Mg3HfTi2N6 (#12); PET-OMAD-S+D3(BJ) (machine-learned potential) (remark: without LO-TO splitting); highest optical phonon frequency at Γ 715 cm-1
Co6GaAl5 (Cmmm); MACE-MPA-0 (machine-learned potential) (remark: without LO-TO splitting); highest optical phonon frequency at Γ 370 cm-1
Cd6S2Se3Te (#157); PBEsol (remark: without LO-TO splitting); highest optical phonon frequency at Γ 274 cm-1
Pt2NiAl4 (#166); PBEsol (remark: without LO-TO splitting); highest optical phonon frequency at Γ 337 cm-1
LaHf2Ir2 (I4/mmm); PET-OMAD-S (machine-learned potential) (remark: without LO-TO splitting); highest optical phonon frequency at Γ 174 cm-1
Rh2NiAl4 (#166); PBEsol (remark: without LO-TO splitting); highest optical phonon frequency at Γ 360 cm-1
Cr3Rh4 (#139); PET-OMat-S (machine-learned potential) (remark: without LO-TO splitting); highest optical phonon frequency at Γ 303 cm-1
CuGeAsSe (#160); PBEsol (remark: without LO-TO splitting); highest optical phonon frequency at Γ 279 cm-1
BaSrPtGe (R3m); SevenNet-l3i5 (machine-learned potential) (remark: without LO-TO splitting); highest optical phonon frequency at Γ 154 cm-1
Sc4CSn2 (#139); PET-MAD-S 1.6 (machine-learned potential) (remark: without LO-TO splitting); highest optical phonon frequency at Γ 514 cm-1
RbLiCdS2 (#12); PBEsol (remark: without LO-TO splitting); highest optical phonon frequency at Γ 391 cm-1
Mg13Mn (#12); PET-OMat-S (machine-learned potential) (remark: not the ground state; without LO-TO splitting); highest optical phonon frequency at Γ 274 cm-1
CrV2MoN4 (P3m1); PBEsol (remark: without LO-TO splitting); highest optical phonon frequency at Γ 680 cm-1
Cd2ZnS2Te (Cm); PET-OMat-S (machine-learned potential) (remark: without LO-TO splitting); highest optical phonon frequency at Γ 283 cm-1
Zr8CN2 (C2/m); PBEsol (remark: without LO-TO splitting); highest optical phonon frequency at Γ 627 cm-1
HfTi2SiO8 (Imm2); SevenNet-0 (machine-learned potential) (remark: without LO-TO splitting); highest optical phonon frequency at Γ 804 cm-1
Co5Ni2 (C2/m); EAM (force field) (remark: without LO-TO splitting); highest optical phonon frequency at Γ 298 cm-1
Hg2Zn3SeTe4 (#160); PBEsol (remark: without LO-TO splitting); highest optical phonon frequency at Γ 217 cm-1
GeSi3C3Sn (#38); PBEsol (remark: without LO-TO splitting); highest optical phonon frequency at Γ 756 cm-1
BaGeP2 (#122); PBEsol (remark: without LO-TO splitting); highest optical phonon frequency at Γ 370 cm-1
SrTeO4 (P2/c); BEEF-vdW (remark: without LO-TO splitting); highest optical phonon frequency at Γ 745 cm-1
Ba2PbF6 (#71); PBEsol (remark: without LO-TO splitting); highest optical phonon frequency at Γ 308 cm-1
RuCo3Cu (#160); PET-OMat-S (machine-learned potential) (remark: without LO-TO splitting); highest optical phonon frequency at Γ 271 cm-1
ScCuB (Cmcm); PBEsol (remark: without LO-TO splitting); highest optical phonon frequency at Γ 820 cm-1